When Pt2Pb7Sn in Cm (-0.5% biaxial strain in the (001) plane) is calculated with PBEsol, the energy relative to the unstrained cell is 0.440 meV/atom and the mean in-plane stress, positive in tension is -0.517 GPa. When MnPdTe2 in P-3m1, No. 164 (uniaxial strain ∥ [0001]: -0.5%) is calculated with SevenNet-0 (machine-learned potential), the energy relative to the unstrained cell is 0.097 meV/atom and the uniaxial stress, positive in tension is -0.268 GPa.